First-principles data

Calculations on the band of the antisymmetric C-H stretch of CH3 bonded to Si (6 modes per cell) at the reacting site before the step O-SiMe3* + HfCl4 → O-HfCl3* + SiMe3Cl (earlier: SiMe3(NMe2) binds at O-H and loses NMe2 as HNMe2) on (101)-oriented alpha-cristobalite SiO2 with 4.9 Q3 Si-OH surface sites per nm² (A_cell = 1.6 nm²) with PBEsol (remark: not checked against measurements) yield an infrared intensity (per cell, field normal to the surface) of 7.8 km/mol.